{"formula": "GaAs", "sg": "F-43m", "case": "substitutional S on the As site at the As-core vacancy-type Frank partial, Burgers vector 1/3⟨111⟩, line along ⟨110⟩, fault plane (111), lowest core structure found, one defect per 16.0 Å of line", "xc": "DFT (r2SCAN)", "distance between sulfur and its closest atom in the bulk, charge +1 [Å]": 2.49, "Löwdin partial charge of S in the bulk for the +1 charge state [e]": -0.10}
{"formula": "Si", "sg": "Fd-3m", "case": "undissociated screw dislocation with interstitial S at its core,, Burgers vector 1/2⟨110⟩, line along ⟨110⟩, core structure: glide set, reconstructed with a double period, one defect per 15.4 Å of line", "xc": "DFT (r2SCAN)", "S nearest-neighbour distance at the dislocation core (q = 0) [Å]": 2.16, "net atomic charge of S at the dislocation core from Löwdin population analysis, charge state 0 [e]": -0.27, "separation between the most favourable binding site and the centre of the dislocation core in charge state 0 [Å]": 0.1, "excess Voronoi volume of its most stable site in the clean dislocation core, for charge state 0 [%]": 4.7}
{"formula": "SiC", "sg": "F-43m", "case": "S on C's site at the C core of the Lomer edge dislocation, Burgers vector 1/2⟨110⟩, line along ⟨110⟩, glide plane (001), core structure: 5/7 ring, one defect per 12.3 Å of line", "xc": "DFT (r2SCAN)", "remark": "the crystal between the cell's cores is strongly sheared", "S nearest-neighbour distance at the dislocation core (q = +2) [Å]": 2.22, "net atomic charge of S at the dislocation core from Löwdin population analysis, charge state +2 [e]": -0.04, "separation between the most favourable binding site and the centre of the dislocation core in charge state +2 [Å]": 2.7, "excess Voronoi volume of its most stable site in the clean dislocation core, for charge state +2 [%]": 12.5}